According to DFT (PBEsol), wurtzite Al$_{0.75}$Sc$_{0.25}$N with Zn on 2.08% of the cation sites and O on 2.08% of the anion sites (cell relaxed to zero stress, single Al$_{35}$Sc$_{12}$ZnN$_{47}$O SQS, all units switched together via the layered hexagonal phase) has a spontaneous polarization (half the charge switched along c) of 116.1 μC/cm².
According to r²SCAN+rVV10, wurtzite Al$_{0.67}$Sc$_{0.33}$N doped with 16.7% B on the cation sites (cell relaxed to zero stress, single Al$_{24}$Sc$_{16}$B$_{8}$N$_{48}$ SQS, all units switched together via the layered hexagonal phase) has a spontaneous polarization (half the charge switched along c) of 102.6 μC/cm², a mean travel of the anions relative to the cations of 0.927 Å and an effective charge of an anion over its travel of -3.00 e.
According to DFT-LDA, wurtzite Al0.67Sc0.33N with Ga on 8.33% of the cation sites (stress-free, one quasi-random Al28Sc16Ga4N48 cell, uniform polarization reversal through the layered hexagonal structure) has a spontaneous polarization (half the charge switched along c) of 110.6 μC/cm².
At the DFT (PBEsol) level, wurtzite GaN with Sc on 50% of the cation sites ((0001) film at +1% biaxial strain, one quasi-random Ga24Sc24N48 cell, uniform polarization reversal through the layered hexagonal structure) shows a spontaneous polarization (half the charge switched along c) of 92.1 μC/cm².
According to DFT-LDA, wurtzite Al$_{0.83}$Sc$_{0.17}$N doped with 12.5% Y on the cation sites (cell relaxed to zero stress, single Al$_{34}$Sc$_{8}$Y$_{6}$N$_{48}$ SQS, all units switched together via the layered hexagonal phase) has a spontaneous polarization (half the charge switched along c) of 110.1 μC/cm².
According to r²SCAN+rVV10, wurtzite AlN doped with 20.8% Sc on the cation sites (cell relaxed to zero stress, single Al$_{38}$Sc$_{10}$N$_{48}$ SQS, all units switched together via the layered hexagonal phase) has a spontaneous polarization (half the charge switched along c) of 120.7 μC/cm², a mean travel of the anions relative to the cations of 1.117 Å and an effective charge of an anion over its travel of -2.99 e.
According to r²SCAN+rVV10, wurtzite GaN with Sc on 41.7% of the cation sites ((0001) film at +3% biaxial strain, one quasi-random Ga28Sc20N48 cell, uniform polarization reversal through the layered hexagonal structure) has a spontaneous polarization (half the charge switched along c) of 90.0 μC/cm², a mean travel of the anions relative to the cations of 0.883 Å and an effective charge of an anion over its travel of -3.22 e.
At the DFT-LDA level, wurtzite AlN doped with 16.7% Y on the cation sites ((0001) film with ε$_{xx}$ = ε$_{yy}$ = -3% in the film plane, one Al$_{40}$Y$_{8}$N$_{48}$ SQS supercell, all dipoles reversed together via the layered hexagonal structure) shows a spontaneous polarization (half the charge switched along c) of 138.1 μC/cm².
At the r2SCAN meta-GGA level, wurtzite ZnO with Mg on 50% of the cation sites ((0001) film at -1% biaxial strain, one quasi-random Zn24Mg24O48 cell, uniform polarization reversal through the layered hexagonal structure) shows a spontaneous polarization (half the charge switched along c) of 85.0 μC/cm².
According to DFT (PBEsol), wurtzite GaN with Sc on 16.7% of the cation sites ((0001) film at +3% biaxial strain, one quasi-random Ga40Sc8N48 cell, uniform polarization reversal through the layered hexagonal structure) has a spontaneous polarization (half the charge switched along c) of 113.2 μC/cm².
At the DFT (PBEsol) level, wurtzite Al$_{0.67}$Sc$_{0.33}$N doped with 8.33% Y on the cation sites ((0001) film with ε$_{xx}$ = ε$_{yy}$ = +1% in the film plane, one Al$_{28}$Sc$_{16}$Y$_{4}$N$_{48}$ SQS supercell, all dipoles reversed together via the layered hexagonal structure) shows a spontaneous polarization (half the charge switched along c) of 90.7 μC/cm².
At the r²SCAN+rVV10 level, wurtzite ZnO doped with 66.7% Mg on the cation sites ((0001) film with ε$_{xx}$ = ε$_{yy}$ = -2% in the film plane, one Mg$_{32}$Zn$_{16}$O$_{48}$ SQS supercell, all dipoles reversed together via the layered hexagonal structure) shows a spontaneous polarization (half the charge switched along c) of 87.8 μC/cm², a mean travel of the anions relative to the cations of 1.281 Å and an effective charge of an anion over its travel of -1.97 e.
According to DFT (PBEsol), HfO$_{2}$ in the polar orthorhombic Pca2_1 phase ((101) film at +2% in-plane biaxial strain, single-domain switching, polar and nonpolar (spacer) layers trading places) (remark: not checked against measurements) has a spontaneous polarization (half the charge switched along c) of 49.2 μC/cm².
According to DFT-LDA, wurtzite Al$_{0.83}$Sc$_{0.17}$N doped with 8.33% Gd on the cation sites (cell relaxed to zero stress, single Al$_{36}$Sc$_{8}$Gd$_{4}$N$_{48}$ SQS, all units switched together via the layered hexagonal phase) has a spontaneous polarization (half the charge switched along c) of 115.6 μC/cm².
According to DFT-LDA, wurtzite AlN with B on 8.33% of the cation sites (stress-free, one quasi-random Al44B4N48 cell, uniform polarization reversal through the layered hexagonal structure) has a spontaneous polarization (half the charge switched along c) of 139.9 μC/cm².
According to DFT-LDA, wurtzite GaN doped with 33.3% Y on the cation sites ((0001) film with ε$_{xx}$ = ε$_{yy}$ = 0% in the film plane, one Ga$_{32}$Y$_{16}$N$_{48}$ SQS supercell, all dipoles reversed together via the layered hexagonal structure) has a spontaneous polarization (half the charge switched along c) of 107.8 μC/cm².
According to DFT-LDA, wurtzite AlN doped with 25% Sc on the cation sites ((0001) film with ε$_{xx}$ = ε$_{yy}$ = -3% in the film plane, one Al$_{36}$Sc$_{12}$N$_{48}$ SQS supercell, all dipoles reversed together via the layered hexagonal structure) has a spontaneous polarization (half the charge switched along c) of 135.6 μC/cm².
According to r2SCAN meta-GGA, wurtzite Al$_{0.75}$Sc$_{0.25}$N doped with 8.33% Ga on the cation sites (cell relaxed to zero stress, single Al$_{32}$Sc$_{12}$Ga$_{4}$N$_{48}$ SQS, all units switched together via the layered hexagonal phase) has a spontaneous polarization (half the charge switched along c) of 118.4 μC/cm².
At the DFT (PBEsol) level, wurtzite AlN doped with 16.7% B on the cation sites (cell relaxed to zero stress, single Al$_{40}$B$_{8}$N$_{48}$ SQS, all units switched together via the layered hexagonal phase) shows a spontaneous polarization (half the charge switched along c) of 142.2 μC/cm².
According to DFT-LDA, wurtzite Al0.75Sc0.25N with B on 4.17% of the cation sites (stress-free, one quasi-random Al34Sc12B2N48 cell, uniform polarization reversal through the layered hexagonal structure) has a spontaneous polarization (half the charge switched along c) of 116.8 μC/cm².
At the r2SCAN meta-GGA level, wurtzite AlN doped with 45.8% Sc on the cation sites (cell relaxed to zero stress, single Al$_{26}$Sc$_{22}$N$_{48}$ SQS, all units switched together via the layered hexagonal phase) shows a spontaneous polarization (half the charge switched along c) of 97.1 μC/cm².
According to r2SCAN meta-GGA, wurtzite Ga$_{0.75}$Sc$_{0.25}$N doped with 16.7% Al on the cation sites (cell relaxed to zero stress, single Ga$_{28}$Sc$_{12}$Al$_{8}$N$_{48}$ SQS, all units switched together via the layered hexagonal phase) has a spontaneous polarization (half the charge switched along c) of 120.5 μC/cm².
According to DFT-LDA, wurtzite ZnO doped with 33.3% Mg on the cation sites ((0001) film with ε$_{xx}$ = ε$_{yy}$ = +2% in the film plane, one Zn$_{32}$Mg$_{16}$O$_{48}$ SQS supercell, all dipoles reversed together via the layered hexagonal structure) has a spontaneous polarization (half the charge switched along c) of 75.1 μC/cm².
According to r2SCAN meta-GGA, wurtzite AlN doped with 16.7% B on the cation sites ((0001) film with ε$_{xx}$ = ε$_{yy}$ = +3% in the film plane, one Al$_{40}$B$_{8}$N$_{48}$ SQS supercell, all dipoles reversed together via the layered hexagonal structure) has a spontaneous polarization (half the charge switched along c) of 132.3 μC/cm².
At the DFT (PBEsol) level, wurtzite Ga$_{0.75}$Sc$_{0.25}$N doped with 16.7% B on the cation sites (cell relaxed to zero stress, single Ga$_{28}$Sc$_{12}$B$_{8}$N$_{48}$ SQS, all units switched together via the layered hexagonal phase) shows a spontaneous polarization (half the charge switched along c) of 123.6 μC/cm².
According to r²SCAN+rVV10, wurtzite ZnO doped with 16.7% Mg on the cation sites ((0001) film with ε$_{xx}$ = ε$_{yy}$ = -1% in the film plane, one Zn$_{40}$Mg$_{8}$O$_{48}$ SQS supercell, all dipoles reversed together via the layered hexagonal structure) has a spontaneous polarization (half the charge switched along c) of 88.6 μC/cm², a mean travel of the anions relative to the cations of 1.300 Å and an effective charge of an anion over its travel of -1.97 e.
According to r2SCAN meta-GGA, wurtzite ZnO doped with 50% Mg on the cation sites (cell relaxed to zero stress, single Zn$_{24}$Mg$_{24}$O$_{48}$ SQS, all units switched together via the layered hexagonal phase) has a spontaneous polarization (half the charge switched along c) of 80.6 μC/cm².
At the r²SCAN+rVV10 level, wurtzite Al$_{0.75}$Sc$_{0.25}$N doped with 8.33% B on the cation sites ((0001) film with ε$_{xx}$ = ε$_{yy}$ = +3% in the film plane, one Al$_{32}$Sc$_{12}$B$_{4}$N$_{48}$ SQS supercell, all dipoles reversed together via the layered hexagonal structure) shows a spontaneous polarization (half the charge switched along c) of 104.8 μC/cm², a mean travel of the anions relative to the cations of 0.951 Å and an effective charge of an anion over its travel of -3.11 e.
According to DFT (PBEsol), wurtzite AlN doped with 33.3% Sc on the cation sites ((0001) film with ε$_{xx}$ = ε$_{yy}$ = -1% in the film plane, one Al$_{32}$Sc$_{16}$N$_{48}$ SQS supercell, all dipoles reversed together via the layered hexagonal structure) has a spontaneous polarization (half the charge switched along c) of 115.6 μC/cm².
According to r2SCAN meta-GGA, wurtzite GaN with Mg on 8.33% of the cation sites and O on 8.33% of the anion sites (cell relaxed to zero stress, single Ga$_{44}$Mg$_{4}$N$_{44}$O$_{4}$ SQS, all units switched together via the layered hexagonal phase) has a spontaneous polarization (half the charge switched along c) of 127.8 μC/cm².
According to DFT-LDA, wurtzite AlN:Y with 8.33% cation substitution and Y columns running along the c axis (stress-free Al$_{44}$Y$_{4}$N$_{48}$ supercell, coherent polarization reversal via the layered hexagonal structure) has a spontaneous polarization (half the charge switched along c) of 128.5 μC/cm².
According to DFT (PBEsol), Hf$_{0.5}$Zr$_{0.5}$O$_{2}$ in the polar orthorhombic Pca2_1 phase (Hf$_{16}$Zr$_{16}$O$_{64}$ SQS (one configuration), (001) film strained biaxially by +1%, collective polarization reversal with role reversal of polar and spacer layers) (remark: not checked against measurements) has a spontaneous polarization (half the charge switched along c) of 51.0 μC/cm².